First-principles data

At the GW (G0W0@r2SCAN) level, AcP (Fm-3m) (start: r²SCAN) shows a calculated band gap of 0.60 eV. According to r2SCAN+rVV10, the (103) surface of BaCa2Ru2O7 (P42/mnm) has a surface energy of 1.45 J/m2.